Computed values

Sn6C5Ge (P3m1, #156) / DFT-LDA (remark: doubtful) / density of states within about 0.4 eV of the Fermi level: 0.157 states/eV per atom
TiPdHf (Pnma, #62), 10 GPa / DFT (r2SCAN) / density of states within about 0.4 eV of the Fermi level: 0.913 states/eV per atom
Ta7ZrSi8 (Pmmm, #47) / rSCAN / density of states within about 0.4 eV of the Fermi level: 0.416 states/eV per atom
MoTiN2 (P3m1, #156) / DFT (r2SCAN) / density of states within about 0.4 eV of the Fermi level: 0.436 states/eV per atom / spin polarisation near the Fermi level: 4.62 % / largest spin moment on one atom: 0.416 μB
linnaeite (Co3S4), +2% (001) biaxial strain, out-of-plane dimension fixed / DFT (PBEsol) / density of states within about 0.4 eV of the Fermi level: 0.665 states/eV per atom / energy relative to the unstrained cell: 11.80 meV/atom / mean in-plane stress, positive in tension: 6.234 GPa
Chevrel-phase AgMo6S8 / AM05 (remark: doubtful) / density of states within about 0.4 eV of the Fermi level: 0.531 states/eV per atom
Ni4CoSi10 (Immm, #71), (001)-plane biaxial strain: -2.4% / DFT-LDA / density of states within about 0.4 eV of the Fermi level: 0.212 states/eV per atom
Pd2NI (P42, #77) / DFT (r2SCAN) / density of states within about 0.4 eV of the Fermi level: 0.668 states/eV per atom